Calculated properties

Within r2SCAN meta-GGA, the NiSbF (0 1 0) surface (space group Pmmn) (terminated by half a plane of NiSbF, with NiSbF beneath) is found to have a mean in-plane tensile surface stress of -2.0 N/m.
The (001) surface of TaRhGe (space group Pnma) (ending in Rh over Ge) was studied in r2SCAN meta-GGA, where its mean in-plane tensile surface stress equals 4.2 N/m.
Within r2SCAN meta-GGA, the (0 1 0) facet of lanthanum niobium oxide La3NbO7 (space group Pnma) (La-terminated, with 2 O beneath) is found to have a mean in-plane tensile surface stress of -0.6 N/m.
the Rb5GeP3 (1 0 0) surface (space group Pnma) (Rb-terminated, with Rb and P beneath) was studied in r2SCAN+rVV10, where its mean in-plane tensile surface stress equals 0.5 N/m.
The (1 3 1) facet of Nd-Ni-Ga compound NdNiGa2 (space group Cmmm) (Ni-terminated, with Ga beneath) was studied in r2SCAN meta-GGA, where its mean in-plane tensile surface stress equals 0.5 N/m.
Within r2SCAN meta-GGA, the CrB-type AlHf (0 0 1) surface (space group Cmcm) (AlHf-terminated, with AlHf beneath) is found to have a mean in-plane tensile surface stress of 1.9 N/m.
Within r2SCAN meta-GGA, the (1 1 0) facet of plutonium boride PuB6 (space group Pm-3m) (terminated by half a plane of PuB2, with 2 B beneath) is found to have a mean in-plane tensile surface stress of 1.6 N/m.
The (10-14) surface of In3Te4 (space group R-3m) (ending in half a plane of In over Te) was studied in r2SCAN+rVV10, where its mean in-plane tensile surface stress equals 0.5 N/m.
Within r2SCAN+U+rVV10, the (1 1 0) facet of rubidium chromium iodide RbCrI3 (space group C2/c) (RbI-terminated, with Rb beneath) is found to have a mean in-plane tensile surface stress of 0.0 N/m.
The (101) surface of CaPdSn (space group Pnma) (ending in Ca over Pd, Ca and Sn) was studied in r2SCAN meta-GGA, where its mean in-plane tensile surface stress equals 0.5 N/m.
Within r2SCAN meta-GGA, the (110) surface of delta′-Ti2N (space group I41/amd) (ending in half a plane of Ti2N over Ti2N) is found to have a mean in-plane tensile surface stress of 1.4 N/m.
the La5N4F (0 1 3) surface (space group Immm) (terminated by half a plane of F, with La beneath) was studied in r2SCAN meta-GGA, where its mean in-plane tensile surface stress equals -0.6 N/m.
Within r2SCAN+rVV10, the (0 0 1) facet of bismuth selenide Bi2Se3 (space group C2/m) (terminated by 2 Se, with Bi beneath) is found to have a mean in-plane tensile surface stress of 0.1 N/m.
Within r2SCAN meta-GGA, the (10-11) surface of SrNi2Rh3 (space group P6/mmm) (ending in half a plane of Rh over Ni) is found to have a mean in-plane tensile surface stress of 0.9 N/m.
Within r2SCAN meta-GGA, the (10-11) facet of vanadium germanide V5Ge3 (space group P63/mcm) (terminated by half a plane of V, with Ge, V, VGe, V, Ge, 2 V and Ge beneath) is found to have a mean in-plane tensile surface stress of 0.6 N/m.
the SnCa2O2S2 (2 0 -1) surface (space group C2/m) (Ca-terminated, with O beneath) was studied in r2SCAN meta-GGA, where its mean in-plane tensile surface stress equals -0.2 N/m.
The (110) surface of WMo3 (space group Fm-3m) (ending in WMo3 over WMo3) was studied in r2SCAN meta-GGA, where its mean in-plane tensile surface stress equals 3.5 N/m.
The (1 0 0) facet of hafnium silicide Hf3Si2 (space group P4/mbm) (terminated by half a plane of Hf, with Si beneath) was studied in r2SCAN meta-GGA, where its mean in-plane tensile surface stress equals 1.7 N/m.
Within r2SCAN meta-GGA, the rutile-type CrO2 (1 1 0) surface (O-terminated, with Cr2O2 beneath) is found to have a mean in-plane tensile surface stress of 1.6 N/m.
The (011) surface of Y6Co2Ga (space group Immm) (ending in half a plane of Ga over Y) was studied in r2SCAN meta-GGA, where its mean in-plane tensile surface stress equals 1.0 N/m.
Within r2SCAN meta-GGA, the (11-20) surface of Nb3S4 (space group P63/m) (ending in half a plane of S over Nb) is found to have a mean in-plane tensile surface stress of 1.7 N/m.
Within r2SCAN+rVV10, the (0 0 1) facet of barium silver telluride BaAg4Te3 (space group P4/mmm) (terminated by half a plane of Ba, with Te beneath) is found to have a mean in-plane tensile surface stress of -1.1 N/m.
the beta1-ZnNi (1 0 0) surface (terminated by half a plane of Ni, with Zn beneath) was studied in r2SCAN meta-GGA, where its mean in-plane tensile surface stress equals 1.7 N/m.
Within r2SCAN meta-GGA, the (0 1 0) facet of scandium chromium silicide Sc2Cr4Si5 (space group Ibam) (Si-terminated, with Cr beneath) is found to have a mean in-plane tensile surface stress of 0.4 N/m.
The (2 0 1) facet of yttrium cobalt boride Y2CoB10 (space group Pbam) (terminated by 2 B, with B beneath) was studied in r2SCAN meta-GGA, where its mean in-plane tensile surface stress equals 1.4 N/m.
The (0 1 0) facet of Mn-Pd compound Mn3Pd7 (space group C2/m) (Mn3Pd7-terminated, with Mn3Pd7 beneath) was studied in r2SCAN meta-GGA, where its mean in-plane tensile surface stress equals 1.8 N/m.
Within r2SCAN meta-GGA, the (0 1 0) facet of platinum lead selenide Pt3Pb2Se2 (space group Cmcm) (PtSe2-terminated, with Pb beneath) is found to have a mean in-plane tensile surface stress of 0.0 N/m.
Within r2SCAN meta-GGA, the (0 0 1) facet of Sc-Fe compound Sc2Fe (space group I4/mmm) (Sc-terminated, with Fe beneath) is found to have a mean in-plane tensile surface stress of 1.4 N/m.
The (001) surface of ScGe2 (space group Cmcm) (ending in ScGe2 over ScGe2) was studied in r2SCAN meta-GGA, where its mean in-plane tensile surface stress equals 1.8 N/m.
The (130) surface of CaFe5O7 (space group Cmcm) (ending in CaO (out of CaO3) over 2 O, 2 Fe, 2 O (out of CaO3), 2 Fe, 2 O, 2 Fe, 2 O, 2 Fe, CaO3, 2 Fe, 2 O, 2 O, 2 Fe, CaO3 and 2 Fe) was studied in r2SCAN+U, where its mean in-plane tensile surface stress equals 2.2 N/m.
Within r2SCAN+U, the SnVO5P (0 0 1) surface (space group P-1) (SnO-terminated, with O beneath) is found to have a mean in-plane tensile surface stress of 0.3 N/m.
Within r2SCAN+U, the (1 1 0) facet of zinc iron aluminum oxide ZnFeAlO4 (space group Imma) (terminated by half a plane of Zn, with FeAlO4 beneath) is found to have a mean in-plane tensile surface stress of 1.3 N/m.